According to PBEsol+D3(BJ), C$_6$H$_{12}$N$_4$O$_8$Sn (P$\bar{1}$, No. 2) has a computed minimum direct band gap of 2.828 eV. According to r2SCANh, CH$_4$ (I$\bar{4}$3m, No. 217) (at p = 1.5 GPa) has a computed minimum direct band gap of 9.574 eV. According to HSE06, Hg$_2$RbScTe$_4$ (I222, No. 23) (applied [010]–[100] shear of +1.5%) has a computed minimum direct band gap of 2.369 eV, a hole effective mass (harmonic mean over directions) of 1.339 mₑ, an elastic strain energy of -0.169 meV atom⁻¹ and a shear stress component of 0.135 GPa. At the HSE06 level, N$_8$Si$_3$Sn$_3$ (C2, No. 5) (uniaxial strain ∥ [001]: +1%) shows a computed minimum direct band gap of 2.958 eV, an elastic strain energy of 0.630 meV atom⁻¹ and a uniaxial stress (+ tensile, − compressive) of 1.717 GPa. At the RS-DDH level, Ca2AuO2Cl (R-3m) (+2% biaxial strain in the (0001) plane, other dimensions held) shows a computed minimum direct band gap of 4.930 eV. At the r2SCAN level, CdO$_6$Sn$_4$Zn (Pm, No. 6) (at p = 2.5 GPa) shows a computed minimum direct band gap of 1.392 eV. According to GW (G0W0 from PBE), anatase TiO2 (I41/amd) has a computed minimum direct band gap of 3.943 eV. Measurements on it find a smallest direct gap of 3.5 eV (anatase). According to MVS, Pb2CdBeS4 (P3m1) (on the lattice of Pb2CdBeSe4) has a computed minimum direct band gap of 1.419 eV.